Calculated properties

crystal, space group, case, theory, remark, defect formation energy [eV]
LuPb₂SbO₆, "C2/m, #12", "neutral H interstitial defect (Hᵢ), 30-atom supercell, elemental reference states", HSE06, doubtful: it includes the strain energy of another functional's geometry, 2.72
Mo2Si3C5, Cm, "neutral H interstitial, 30-atom cell, from the pure elements", GAM, doubtful: it includes the strain energy of another functional's geometry, 0.96
Pd₂CuAl₃, "P3̄m1, #164", "neutral O interstitial defect (Oᵢ), 36-atom supercell, elemental reference states", PBEsol, doubtful, -1.47
Ba₂GeO₂Te₂, "P2₁/m, #11", "neutral interstitial Ge (Geᵢ), 28-atom supercell, elemental reference states", HSE06, doubtful: it includes the strain energy of another functional's geometry, 2.88
Pb₂Ti₄O₉F₂, "C2/m, #12", "neutral Pb vacancy (V_Pb), 34-atom supercell, elemental reference states", PBEsol, doubtful: the cell isn't fully relaxed, 4.66
Zr₃Cr₂N₅, "C2/m, #12", "neutral Zr vacancy (V_Zr) (site 1 of 2), 30-atom supercell, elemental reference states", SOGGA, doubtful: it includes the strain energy of another functional's geometry, 3.39
MgZr6Sn, P-6m2, "neutral Zr vacancy (site 1 of 2), 24-atom cell, from the pure elements", LDA, doubtful: it includes the strain energy of another functional's geometry, 2.45
ScInAlN₃, "P2/m, #10", "neutral In vacancy (V_In) (site 2 of 2), 48-atom supercell, elemental reference states", r2SCAN+D3(BJ), -, 5.05
BaGeAs₂O₈, "C2/m, #12", "neutral O vacancy (V_O) (site 2 of 3), 36-atom supercell, elemental reference states", HSE06, doubtful: two programs disagree under PBEsol, 2.21
TaNbW₄Mo₂, "P4̄m2, #115", "neutral Ta vacancy (V_Ta), 32-atom supercell, elemental reference states", PET-OMAD-S (machine-learned potential), -, 4.12
Ti₂CoCuAl₄, "R3̄m, #166", "neutral Cu-on-Ti antisite (Cu_Ti), 32-atom supercell, elemental reference states", r2SCAN+rVV10, doubtful: it includes the strain energy of another functional's geometry, -1.54
Ba₄Hf₃TiO₁₂, "Amm2, #38", "neutral Hf-on-Ba antisite (Hf_Ba) (site 1 of 2), 40-atom supercell, elemental reference states", PBEsol, -, 3.52